Calculated properties

1. Tl₂HfSi₃O₉ (space group P6₃/m): r²SCAN magnetization M 0.0 Bohr magnetons per atom
2. AgMg₄V₃O₁₂ (space group I-42d), temperature: 300: Boltzmann equation in PET-MAD, on a structure that the potential relaxed and DFT didn't wave-like tunneling fraction of κL at 300 K from the Boltzmann transport equation with a machine learning potential 23.60 %, four-phonon scattering fraction for heat-carrying phonons at 300 K (BTE, MLIP) 4.2 %, thermal-conductivity-weighted median phonon mean free path at 300 K from the BTE with a machine-learning interatomic potential 36.9 nm, κ_lat (a axis, 300 K, MLIP-BTE) 3.55 W/mK, BTE-calculated LTC along the b axis at 300 K using a machine-learning force field (MLFF) 3.55 W/mK, lattice contribution to the c-axis thermal conductivity at 300 K from Boltzmann transport theory with a machine learning potential (MLP) 2.56 W/mK
3. Ta3SiN4 (space group Pm-3m): r²SCAN middle principal plasma frequency normalised by the highest 1, flat-surface solar absorptance 22 %, visible light transmittance of a film 10 nm thick 24 %, −ε′/ε″ (633 nm) 0.93, reflectance at 633 nm 73 %, difference in reflectivity between polarization directions at a wavelength of 633 nm 0 points
4. Mn2GeO6 (space group C2/m), (20-1) surface: r²SCAN surface energy γ 0.4 J/m2
5. SiSe4 (space group P-4): r²SCAN+rVV10 formation energy from the elements -0.2 eV per atom
6. AgGaSiTe₄ (space group I-4): DD-r²SCANH with spin-orbit coupling computed bandgap 1.9 eV
7. HfSn₂S₄ (space group C2/m): r²SCAN+rVV10 shear modulus of elasticity 15 GPa, Young's modulus E 36 GPa
8. Bi₂FeScO₆ (space group Pc): r²SCAN+U volume 13 Å3/atom
9. TlLaMo2O8 (space group I-4): r²SCAN magnetization M 0.0 Bohr magnetons per atom
10. HfBeBC (space group P-3m1): phonons alone in r²SCAN, at 300 K mean free path of conduction electrons at 300 K with the r2SCAN meta-GGA 8.1 nm
11. Zn₃BeSe₄ (space group P-43m), temperature: 300: Boltzmann equation in PET-MAD, on a structure that the potential relaxed and DFT didn't wave-like tunneling fraction of κL at 300 K from the Boltzmann transport equation with a machine learning potential 1.06 %, four-phonon scattering fraction for heat-carrying phonons at 300 K (BTE, MLIP) 13.6 %, thermal-conductivity-weighted median phonon mean free path at 300 K from the BTE with a machine-learning interatomic potential 142.1 nm, κ_lat (a axis, 300 K, MLIP-BTE) 17.91 W/mK, BTE-calculated LTC along the b axis at 300 K using a machine-learning force field (MLFF) 17.91 W/mK, lattice contribution to the c-axis thermal conductivity at 300 K from Boltzmann transport theory with a machine learning potential (MLP) 17.91 W/mK
12. SrZn2N2 (space group P-3m1): r²SCANh magnetization M 0.0 Bohr magnetons per atom
13. AgPbZn₂O₄ (space group I-42m): r²SCAN volume 15 Å3/atom
14. Ba₃Mn₇O₁₀ (space group Pmmn): r²SCAN+U computed bandgap 1.6 eV
15. Hf₇ZrO₁₆ (space group P1): r²SCAN+rVV10 shear modulus of elasticity 120 GPa, Young's modulus E 306 GPa
16. NiAl2 (space group Fm-3m), (111) surface, no spin: r²SCAN surface energy γ 1.5 J/m2